Calculated properties

DFT (r2SCAN) predicts that Ca₂AsS (space group R-3m) has a volumetric mass density of 3.14 g/cm3, a cohesive energy per atom of 4.21 eV atom⁻¹ and a density of states at the Fermi level of 0.492 per eV per atom. DFT (r2SCAN) predicts that AgZn2Al (space group P-6m2) has a net magnetic moment μ of 0.0 μ_B/atom. r²SCAN+U gives K2Cu3(SeO3)4 (space group P-1) an average volume per atom of 16 Å3/atom. DFT (r2SCAN) predicts that silicon ditelluride (space group Fdd2) has an enthalpy of formation of -0.1 eV atom⁻¹.